Computed values

Crystal; System; Method; Remark; Activation energy of the diffusion coefficient [eV]
added carbon atom in amorphous Ta₇₅Si₂₅; in one cell, at the highest saddle of the easiest endless path, with nearby atoms Ta 2.02, Ta 2.05, Ta 2.11, Ta 2.30, Ta 2.33 Å away, without zero-point energy; PBEsol on rescaled r²SCAN geometries; "not checked against measurements; the glass itself settled at a site, which makes this unsure; a most stable site has a host atom moved to another place, and a lower one may have been missed; for H in metallic glasses such barriers are mostly above the measured ones; a learned potential made the glass"; 2.62